Computed values

Fr3FeF6 in Fm-3m, no. 225, iron-site zinc, 1 in 4 / DFT (PBEsol) / total magnetic moment per cell 14 μ_B / largest local spin magnetic moment μ_spin 3.757 μ_B
CsSr2Nb3O10 in P4/mmm, neutral O vacancy (5-fold site), 32-atom cell / DFT-LDA (remark: doubtful) / total magnetic moment per cell 0.346 μ_B / largest local spin magnetic moment μ_spin 0.059 μ_B
rock-salt PbSe in Fm-3m, no. 225, lead-site palladium, 1 in 16 / rev-vdW-DF2 (remark: doubtful) / total magnetic moment per cell 0.246 μ_B / largest local spin magnetic moment μ_spin 0.110 μ_B
FeVO4 in Pnc2, no. 30, iron-site lead, 1 in 4 / DFT (r2SCAN) (remark: not the ground state) / total magnetic moment per cell 14.02 μ_B / largest local spin magnetic moment μ_spin 3.983 μ_B
Ag3PS4 in Pmn21, no. 31, silver-site selenium (site 1 of 2), 1 in 12 / MGGAC / total magnetic moment per cell 0.998 μ_B / largest local spin magnetic moment μ_spin 0.308 μ_B
Ba2WMoO8 in I-4, no. 82, oxygen-site nitrogen (next to 1 W), 1 in 16 / TASK / total magnetic moment per cell 0.996 μ_B / largest local spin magnetic moment μ_spin 0.603 μ_B
Mg2Cd3S2Se3 in Cm, no. 8, magnesium-site copper (next to 1 S and 3 Se), 1 in 6 / DFT (r2SCAN) / total magnetic moment per cell 1 μ_B / largest local spin magnetic moment μ_spin 0.359 μ_B
In2Ga2S3Te in P3m1, no. 156, neutral gallium antisite on the tellurium site, 32-atom cell / r2SCAN+D3(BJ) (remark: doubtful: the moment doesn't fit the electron count, so bands are partly filled on this k-mesh) / total magnetic moment per cell 0.751 μ_B / largest local spin magnetic moment μ_spin 0.119 μ_B
scheelite-type SrMoO4 in I41/a, K substituting for Sr, 1 in 8 / DFT (r2SCAN) / total magnetic moment per cell 0.999 μ_B / largest local spin magnetic moment μ_spin 0.055 μ_B
thortveitite-type Lu2Si2O7, lutetium-site tin, 1 in 6 / DFT (r2SCAN) / total magnetic moment per cell 1 μ_B / largest local spin magnetic moment μ_spin 0.246 μ_B
palmierite-type Ba3Nb2O8 in R-3m, Zr substituting for Ba (4-fold site), 1 in 6 / DFT-LDA (remark: doubtful: the moment doesn't fit the electron count, so bands are partly filled on this k-mesh) / total magnetic moment per cell 1 μ_B / largest local spin magnetic moment μ_spin 0.347 μ_B
Zn3SSe2 in P31m, no. 157, zinc-site iron (next to 4 Se), 1 in 18 / DFT (r2SCAN) / total magnetic moment per cell 4.001 μ_B / largest local spin magnetic moment μ_spin 3.417 μ_B
inverse Heusler Mn2CoAl in F-43m, Hf substituting for Al, 1 in 8 / DFT (PBEsol) (remark: doubtful: the moment doesn't fit the electron count, so bands are partly filled on this k-mesh) / total magnetic moment per cell 16.85 μ_B / largest local spin magnetic moment μ_spin 2.506 μ_B
L12 Ni3Fe in Pm-3m, Ta substituting for Ni, 1 in 24 / DFT-LDA (remark: doubtful) / total magnetic moment per cell 33.91 μ_B
Ba3NiO4 in R-3c, no. 167, barium-site cesium, 1 in 12 / DFT (PBEsol) / total magnetic moment per cell 9 μ_B / largest local spin magnetic moment μ_spin 1.349 μ_B
YSc2InN4 in Cmmm, no. 65, neutral vacancy on the indium sublattice, 32-atom cell / hybrid DFT (HSE06) / total magnetic moment per cell 3 μ_B
WSeTe in Pmmn, no. 59, selenium-site phosphorus, 1 in 8 / rVV10 (remark: doubtful) / total magnetic moment per cell 0.094 μ_B / largest local spin magnetic moment μ_spin 0.013 μ_B
In2GaAlSb4 in P-4m2, no. 115, indium-site cadmium (site 2 of 3), 1 in 8 / DFT (PBEsol) (remark: doubtful) / total magnetic moment per cell 0.407 μ_B / largest local spin magnetic moment μ_spin 0.041 μ_B
BaH4P2O8 in Pccn, no. 56, neutral vacancy on the hydrogen sublattice (site 2 of 2), 60-atom cell / DFT (PBEsol) (remark: doubtful: the cell isn't fully relaxed) / total magnetic moment per cell 1 μ_B / largest local spin magnetic moment μ_spin 0.409 μ_B
MgB2C2 in Pnnm, no. 58, neutral vacancy on the boron sublattice, 60-atom cell / rMS-RPBEl / total magnetic moment per cell 0.999 μ_B / largest local spin magnetic moment μ_spin 0.241 μ_B
CaNiF6 in R-3, no. 148, fluorine-site oxygen, 1 in 24 / DFT (r2SCAN) / total magnetic moment per cell 1 μ_B / largest local spin magnetic moment μ_spin 0.847 μ_B
Ta3TeI7 in P63mc, no. 186, iodine-site selenium (site 2 of 3), 1 in 28 / rVV10 / total magnetic moment per cell 1 μ_B / largest local spin magnetic moment μ_spin 0.223 μ_B
FeSi2 in P4/mmm, no. 123, silicon-site arsenic, 1 in 16 / hybrid DFT (HSE06) (remark: doubtful) / total magnetic moment per cell 3.215 μ_B
TiSi7C8 in P3m1, N substituting for C (site 4 of 8), 4.17% N / MN15-L (remark: doubtful) / total magnetic moment per cell 1 μ_B / largest local spin magnetic moment μ_spin 0.205 μ_B